{"compound": "beta-silylpotassium", "method": "hybrid DFT (HSE06)", "theoretical band gap [eV]": 3.24}